r²SCAN+rVV10 gives the etch step (*Si)(*SiF)2SiF + F2(g) → (*Si)(*SiF)SiF2 + *SiF2 (F2 breaking the Si-Si chain bond) on F-terminated Si(110) (one F per surface Si atom) (simulation cell of 1.25 nm²) (remark: not checked against measurements) an adsorption energy before reaction (negative if bound) of -0.15 eV.
RPBE//r²SCAN+rVV10 predicts that the etch step (*O)2SiF2 + HF(g) → (*O)SiF3 + *OH (HF breaking the Si-O back bond, with a neighbouring group of the surface as the proton's relay) on hydroxylated α-quartz SiO2(0001) with 9.7 geminal silanols per nm² (surface area of 1.44 nm² per cell) (remark: not checked against measurements) has an adsorption energy before reaction (negative if bound) of -0.36 eV.
r²SCAN+rVV10 predicts that the etch step CH2F2(g) → CH2F (on 1 Ge) + F (on 1 Ge) (CH2F2 breaking its C-F bond) on bare Ge(111), with adatoms and rest atoms (2×2) (simulation cell of 1.66 nm²) (remark: not checked against measurements) has an adsorption energy before reaction (negative if bound) of -0.21 eV and a reaction energy (from the separated reactants to the product) of -1.50 eV.
HSE06-D3(BJ)//r²SCAN+rVV10 predicts that the reaction O-H* + InCp → O-In* + CpH (first ligand exchange) on hydroxylated α-Al2O3(0001), with 15.3 bridging OH per nm² (1.37 nm² cell) (remark: not checked against measurements) has an adsorption energy before reaction (negative if bound) of -0.68 eV, a reaction energy (from the separated reactants to the separated products) of 0.36 eV, a reaction energy (from the separated reactants to the separated products, at the best site found) of -0.07 eV, a reaction energy (from the separated reactants to the adsorbed products, before desorption) of -0.04 eV and a desorption energy of the gaseous product of 0.40 eV.
HSE06-D3(BJ)//r²SCAN+rVV10 gives the reaction NH2* + H2O2 → OOH* + NH3 (surface group's replacement) on β-Si3N4(0001) surface with 6.0 NH2/nm² and 6.0 NH/nm² (in-plane supercell area of 1.50 nm²) (remark: not checked against measurements) an adsorption energy before reaction (negative if bound) of -0.64 eV, a reaction energy (from the separated reactants to the separated products) of -0.29 eV, a reaction energy (from the separated reactants to the separated products, at the best site found) of -0.61 eV, a reaction energy (from the separated reactants to the adsorbed products, before desorption) of -0.59 eV and a desorption energy of the gaseous product of 0.30 eV.
r²SCAN+rVV10 gives the reaction BCl3 → BCl2* + Cl* (dissociative adsorption) on pristine Co(0001) surface (A = 0.84 nm² per surface cell) (remark: not checked against measurements) an adsorption energy before reaction (negative if bound) of -1.45 eV and a reaction energy (from the separated reactants to the product) of -2.07 eV.
RPBE//r²SCAN+rVV10 gives the reaction N-H* + SiH3(NiPr2) → N-SiH3* + HNiPr2 (first ligand exchange) on aminated monoclinic HfO2(001), with 3.8 bridging NH2 and 3.8 bridging OH per nm² (in-plane supercell area of 1.06 nm²) (remark: not checked against measurements) an adsorption energy before reaction (negative if bound) of 0.41 eV, a reaction energy (from the separated reactants to the separated products) of 1.21 eV, a reaction energy (from the separated reactants to the separated products, at the best site found) of 0.00 eV, a reaction energy (from the separated reactants to the adsorbed products, before desorption) of 1.48 eV and a desorption energy of the gaseous product of -0.26 eV.